Formula & Space group & Case & Theory & Remark & Result \\
\hline
zinc-blende aluminum nitride & - & (110) slab, slab thickness = 6.2 Å & PBEsol & doubtful: it includes the strain energy of another functional's geometry & surface energy 2.4 J/m² \\
Al₅Mo & #182 & (101̄0) slab, slab thickness = 4.3 Å & PBE & - & density of states within about 0.2 eV of the Fermi level 0.678 states/eV per atom \\
ZnCd₃S₂Te₂ & #35 & neutral cadmium on the tellurium site (Cd_Te), 32-site supercell & PBE0@PBE & - & calculated widest gap near the Fermi level 2.115 eV; calculated gap between filled and empty levels 2.115 eV \\
Hg₃CdI₈ & #25 & - & LDA & - & mean electron mass 0.18 electron masses \\